Ag2AlBO4 (space group I-4) / DFT (r2SCAN) (remark: signs depend on the cell's orientation) / electrons' part of the Pockels coefficient (r63): 1.12 pm/V / electrons' part of the Pockels coefficient (r41): 1.14 pm/V / electrons' part of the Pockels coefficient (r51): -0.24 pm/V / electrons' part of the Pockels coefficient (r13): -0.23 pm/V
PdSi3P4 (space group I-42m) / DFT (r2SCAN) (remark: signs depend on the cell's orientation) / electrons' part of the Pockels coefficient (r41): 0.30 pm/V / electrons' part of the Pockels coefficient (r63): 0.32 pm/V
AgAlGeSe4 (space group I-4) / r²SCAN and r²SCAN+rVV10 (remark: signs depend on the cell's orientation) / electrons' part of the Pockels coefficient (r41): 3.56 pm/V / electrons' part of the Pockels coefficient (r63): 3.65 pm/V / electrons' part of the Pockels coefficient (r51): -0.14 pm/V / electrons' part of the Pockels coefficient (r13): -0.15 pm/V
BPSe4 (space group I-4) / DFT (r2SCAN) (remark: signs depend on the cell's orientation) / electrons' part of the Pockels coefficient (r41): -3.60 pm/V / electrons' part of the Pockels coefficient (r63): -3.58 pm/V / electrons' part of the Pockels coefficient (r13): -1.74 pm/V / electrons' part of the Pockels coefficient (r51): -1.75 pm/V
CuPN2 (space group I-42d) / DFT (r2SCAN) (remark: signs depend on the cell's orientation) / electrons' part of the Pockels coefficient (r41): -0.61 pm/V / electrons' part of the Pockels coefficient (r63): -0.60 pm/V
LiZn(CO3)(OH) (space group Pmn21) / DFT (r2SCAN) (remark: signs depend on the cell's orientation) / electrons' part of the Pockels coefficient (r33): -1.38 pm/V / electrons' part of the Pockels coefficient (r51): 0.04 pm/V / electrons' part of the Pockels coefficient (r42): 0.67 pm/V / electrons' part of the Pockels coefficient (r13): 0.05 pm/V / electrons' part of the Pockels coefficient (r23): 0.61 pm/V
GeP2Se6 (space group R3) / r²SCAN and r²SCAN+rVV10 (remark: signs depend on the cell's orientation) / electrons' part of the Pockels coefficient (r33): 3.18 pm/V / electrons' part of the Pockels coefficient (r11): -0.51 pm/V / electrons' part of the Pockels coefficient (r22): -0.24 pm/V / electrons' part of the Pockels coefficient (r13): -0.15 pm/V / electrons' part of the Pockels coefficient (r51): -0.24 pm/V / electrons' part of the Pockels coefficient (r41): 0.00 pm/V
3R-molybdenum ditelluride / r²SCAN and r²SCAN+rVV10 (remark: signs depend on the cell's orientation) / electrons' part of the Pockels coefficient (r33): 2.72 pm/V / electrons' part of the Pockels coefficient (r51): 0.16 pm/V / electrons' part of the Pockels coefficient (r22): -0.19 pm/V / electrons' part of the Pockels coefficient (r13): 0.07 pm/V
InAsSe3 (space group Cmc21) / r²SCAN and r²SCAN+rVV10 (remark: signs depend on the cell's orientation) / electrons' part of the Pockels coefficient (r51): -2.20 pm/V / electrons' part of the Pockels coefficient (r33): 2.03 pm/V / electrons' part of the Pockels coefficient (r13): -1.74 pm/V / electrons' part of the Pockels coefficient (r23): 0.88 pm/V / electrons' part of the Pockels coefficient (r42): 0.66 pm/V
Tl3VSe4 (space group I-43m) / r²SCAN and r²SCAN+rVV10 (remark: signs depend on the cell's orientation) / electrons' part of the Pockels coefficient (r41): -1.33 pm/V
CaSc2TiO6 (space group R3) / DFT (r2SCAN) (remark: signs depend on the cell's orientation) / electrons' part of the Pockels coefficient (r11): -0.62 pm/V / electrons' part of the Pockels coefficient (r33): 0.02 pm/V / electrons' part of the Pockels coefficient (r51): -0.22 pm/V / electrons' part of the Pockels coefficient (r13): -0.21 pm/V / electrons' part of the Pockels coefficient (r22): 0.21 pm/V / electrons' part of the Pockels coefficient (r41): 0.00 pm/V
ZnS (zinc sulfide) (space group P3m1) / DFT (r2SCAN) (remark: signs depend on the cell's orientation) / electrons' part of the Pockels coefficient (r33): -1.55 pm/V / electrons' part of the Pockels coefficient (r13): 0.70 pm/V / electrons' part of the Pockels coefficient (r51): 0.70 pm/V / electrons' part of the Pockels coefficient (r22): 0.00 pm/V
BaGaAlO4 (space group C2) / DFT (r2SCAN) (remark: signs depend on the cell's orientation) / electrons' part of the Pockels coefficient (r32): -0.51 pm/V / electrons' part of the Pockels coefficient (r43): -0.50 pm/V / electrons' part of the Pockels coefficient (r61): 0.19 pm/V / electrons' part of the Pockels coefficient (r22): 0.23 pm/V / electrons' part of the Pockels coefficient (r52): 0.17 pm/V / electrons' part of the Pockels coefficient (r41): 0.16 pm/V
BeZnGe2As4 (space group I-4) / DFT (r2SCAN) (remark: signs depend on the cell's orientation) / electrons' part of the Pockels coefficient (r63): -2.82 pm/V / electrons' part of the Pockels coefficient (r41): -2.76 pm/V / electrons' part of the Pockels coefficient (r51): 0.36 pm/V / electrons' part of the Pockels coefficient (r13): 0.37 pm/V
Ag2Ga2Te3Se (space group C2) / r²SCAN and r²SCAN+rVV10 (remark: signs depend on the cell's orientation) / electrons' part of the Pockels coefficient (r32): -4.79 pm/V / electrons' part of the Pockels coefficient (r43): -4.83 pm/V / electrons' part of the Pockels coefficient (r12): 4.12 pm/V / electrons' part of the Pockels coefficient (r63): -3.91 pm/V / electrons' part of the Pockels coefficient (r61): 4.16 pm/V / electrons' part of the Pockels coefficient (r52): -3.90 pm/V
Cd2SeS (space group I-42d) / r²SCAN and r²SCAN+rVV10 (remark: signs depend on the cell's orientation) / electrons' part of the Pockels coefficient (r41): 2.51 pm/V / electrons' part of the Pockels coefficient (r63): 2.52 pm/V